DFT results

cadmium metagermanate (CdGeO3) (space group #167); LDA; direction-averaged hole mass mh (harmonic mean) 1.709 mₑ
cyclohexasulfur (sulphur), at 0.5 GPa; r²SCAN+D3(BJ); direction-averaged hole mass mh (harmonic mean) 2.216 mₑ
KAlTe2 (space group P42/m), -3% biaxial strain in the (001) plane; SOGGA; direction-averaged hole mass mh (harmonic mean) 0.807 mₑ; elastic strain energy 4.021 meV per atom; average in-plane stress (σxx + σyy)/2 (tensile > 0) -0.500 GPa
ordered BiSbS0.5Te2.5 (space group #10); r²SCAN+D3(BJ); direction-averaged hole mass mh (harmonic mean) 0.141 mₑ
filled β-cristobalite-type CsTaN2; TASK (remark: doubtful); direction-averaged hole mass mh (harmonic mean) 0.547 mₑ
AuInGeSe2S2 (space group #5), [100] axis strained uniaxially by -0.8%; LDA (remark: doubtful); direction-averaged hole mass mh (harmonic mean) 0.289 mₑ
C2H2BClF3N (space group #2), at 1 GPa; rVV10 (remark: doubtful: two programs disagree under rVV10); direction-averaged hole mass mh (harmonic mean) 3.963 mₑ
indium selenide bromide (InSeBr) (space group #156); HSEsol (remark: doubtful); direction-averaged hole mass mh (harmonic mean) 0.472 mₑ
RaBi2O6 (space group #162), constrained to the RaSb2O6 lattice; r2SCAN; direction-averaged hole mass mh (harmonic mean) 2.040 mₑ
KBi2NbS6 (space group #12); r2SCAN; direction-averaged hole mass mh (harmonic mean) 0.879 mₑ
Sr4N2FCl (space group R-3m); AM05; direction-averaged hole mass mh (harmonic mean) 2.678 mₑ
C4H4Cl2 (space group P-1), at 6 GPa; rSCAN (remark: doubtful); direction-averaged hole mass mh (harmonic mean) 1.727 mₑ
Mg2Pb3S3Se2 (space group #44), at 6 GPa; r2SCAN; direction-averaged hole mass mh (harmonic mean) 0.238 mₑ
C10H8N2S2 (space group #14); r²SCAN+rVV10; direction-averaged hole mass mh (harmonic mean) 1.208 mₑ
silver hydrogen fluoride (AgHF2) (space group #194), biaxial ε∥ = +0.8%, (0001) plane; MS1 (remark: doubtful); direction-averaged hole mass mh (harmonic mean) 5.380 mₑ
GaB3N4 (space group Imm2), at 4 GPa; r²SCAN+D3(BJ) (remark: doubtful); direction-averaged hole mass mh (harmonic mean) 0.743 mₑ